Computed values

1. Cs3Rb3BaI8 (space group R-3m, rhombohedral): r²SCAN+rVV10 Cs 5p PDOS per atom integrated over occupied states 6.0, mean energy of the filled cesium 5p states measured from the valence band edge -6.86 eV, Rb 4p PDOS per atom integrated over occupied states 6.0, mean energy of the filled rubidium 4p states measured from the valence band edge -9.34 eV, Ba 5p PDOS per atom integrated over occupied states 6.0, mean energy of the filled barium 5p states measured from the valence band edge -11.61 eV
2. CaYCuTe2S (space group Cmcm): r²SCAN Y 4d PDOS per atom integrated over occupied states 2.0, Cu 3d PDOS per atom integrated over occupied states 9.8, mean energy of the filled copper 3d states measured from the valence band edge -2.29 eV, Te 5s PDOS per atom integrated over occupied states 1.8, mean energy of the filled tellurium 5s states measured from the valence band edge -11.00 eV, Te 5p PDOS per atom integrated over occupied states 4.9
3. NdAuGe (space group P63mc, hexagonal): r²SCAN Ge 4p PDOS per atom integrated over occupied states 3.2, Ge 4p-band center vs. EF (occupied states) -2.88 eV
4. ErRhSn (space group P-62m): r²SCAN Er 5d PDOS per atom integrated over occupied states 2.1, Er 5d-band center vs. EF (occupied states) -2.45 eV, Rh 4d PDOS per atom integrated over occupied states 8.4, Rh 4d-band center vs. EF (occupied states) -2.31 eV, Sn 5s PDOS per atom integrated over occupied states 1.3, Sn 5s-band center vs. EF (occupied states) -7.84 eV